Calculated properties

- cadmium metastannate (CdSnO3) (No. 12), (001)-oriented surface, 7.0 Å film: LAK (remark: doubtful: it includes the strain energy of another functional's geometry) surface energy 1.2 J/m^2
- chalcopyrite copper thiogallate, (110)-oriented surface, 7.5 Å film: r2SCAN surface energy 0.5 J/m^2
- BNbO4 (No. 141), (110)-oriented surface, 8.7 Å film: SevenNet-l3i5 (machine-learned potential) surface energy 1.3 J/m^2
- zinc tin trioxide (ZnSnO3) (No. 12), (001)-oriented surface, 17.6 Å film: rigid-ion Morse (force field) surface energy 1.1 J/m^2
- θ-aluminium oxide (No. 12), (100)-oriented surface, 11.6 Å film: WC (remark: doubtful: it includes the strain energy of another functional's geometry) surface energy 1.0 J/m^2 [lab value: Al2O3 (phase not stated): mean surface energy 0.9 J/m²]
- Sn3C2Ge (No. 156), (11-20)-oriented surface, 3.8 Å film: PBE (remark: doubtful: it includes the strain energy of another functional's geometry) surface energy 0.6 J/m^2
- Sc2S2Se (No. 119), (100)-oriented surface, 9.4 Å film: r2SCAN surface energy 0.8 J/m^2
- wurtzite gallium monophosphide (No. 186), (11-20)-oriented surface, 7.7 Å film: PBEsol surface energy 0.8 J/m^2 [lab value: GaP (zinc-blende, F-43m): surface energy 1.9 J/m² ((110) face)]
- B32 LiZn, (111)-oriented surface, 3.5 Å film: PBE surface energy 1.1 J/m^2
- Mn2STe (No. 160), (11-20)-oriented surface, 8.3 Å film: PBEsol (remark: doubtful: it includes the strain energy of another functional's geometry) surface energy 0.4 J/m^2
- In5N2P3 (No. 160), (11-20)-oriented surface, 7.8 Å film: MACE-MPA-0 (machine-learned potential) surface energy 0.4 J/m^2
- BaYbPBr (R3m), (11-20) surface, 8.9 Å film: PET-OMat-S (machine-learned potential) surface energy 0.6 J/m^2
- Pd (Fm-3m), (111) surface, 20.5 Å film: PBE surface energy 1.3 J/m^2 [lab value: Pd (fcc, Fm-3m): mean surface energy 2.1 J/m²]
- beta-cobalt metal, (001)-oriented surface, 10.4 Å film: PW91 (remark: doubtful: it includes the strain energy of another functional's geometry) surface energy 2.8 J/m^2 [lab value: Co (Fm-3m): mean surface energy 1.95 J/m² (solid-vapour, near melting point)]
- BaSrCuO3 (No. 44), (010)-oriented surface, 6.0 Å film: PBE (remark: doubtful: it includes the strain energy of another functional's geometry) surface energy 0.9 J/m^2
- BaCu2S2 (No. 139), (100)-oriented surface, 5.8 Å film: PET-MAD-S 1.6 (machine-learned potential) surface energy 0.9 J/m^2
- TaSTe (No. 216), (001)-oriented surface, 16.0 Å film: r2SCAN (remark: doubtful: it includes the strain energy of another functional's geometry) surface energy 0.3 J/m^2
- FeCo4 (No. 139), (110)-oriented surface, 6.9 Å film: revPBE (remark: doubtful: it includes the strain energy of another functional's geometry) surface energy 2.5 J/m^2
- TiVO4 (No. 119), (100)-oriented surface, 7.5 Å film: CHGNet 0.3.0 (machine-learned potential) surface energy 0.4 J/m^2
- IrNiGeSi (Pmm2), (110) surface, 4.5 Å film: r2SCAN+rVV10 (remark: doubtful: it includes the strain energy of another functional's geometry) surface energy 1.4 J/m^2
- titanium(IV) oxide (TiO2) (No. 62), (001)-oriented surface, 9.1 Å film: WC (remark: doubtful: it includes the strain energy of another functional's geometry) surface energy 0.9 J/m^2 [lab value: TiO2 (rutile, P42/mnm): mean surface energy 2.2 J/m² (anhydrous surface)]
- Sc2GaN3 (No. 164), (10-10)-oriented surface, 8.2 Å film: PBE surface energy 2.6 J/m^2
- zinc-blende cadmium(II) telluride (No. 216), (110)-oriented surface, 9.2 Å film: r2SCAN (remark: doubtful: it includes the strain energy of another functional's geometry) surface energy 0.3 J/m^2
- zinc(II) sulfide (ZnS) (No. 160), (11-20)-oriented surface, 7.7 Å film: PET-MAD-S 1.6 (machine-learned potential) surface energy 0.5 J/m^2
- ScZnInO4 (No. 160), (11-20)-oriented surface, 3.4 Å film: PBEsol surface energy 0.9 J/m^2
- Zn5S2Se2Te (R3m), (11-20) surface, 7.9 Å film: MACE-MPA-0 (machine-learned potential) surface energy 0.2 J/m^2
- Ni3Sn2Bi2 (No. 12), (001)-oriented surface, 5.2 Å film: vdW-DF (remark: doubtful: it includes the strain energy of another functional's geometry) surface energy 0.3 J/m^2
- TaNbN2 (No. 187), (11-20)-oriented surface, 4.4 Å film: PBEsol (remark: doubtful: it includes the strain energy of another functional's geometry) surface energy 3.5 J/m^2
- TiVCo2Si2 (No. 11), (010)-oriented surface, 5.4 Å film: MACE-MPA-0 (machine-learned potential) surface energy 2.6 J/m^2
- TaNbC2 (No. 123), (110)-oriented surface, 6.6 Å film: r2SCAN (remark: doubtful: it includes the strain energy of another functional's geometry) surface energy 1.5 J/m^2
- Co3Ni (P4/mmm), (110) surface, 3.4 Å film: vdW-DF-cx surface energy 3.3 J/m^2
- fcc iridium (No. 225), (111)-oriented surface, 8.9 Å film: BLYP (remark: doubtful: it includes the strain energy of another functional's geometry) surface energy 1.5 J/m^2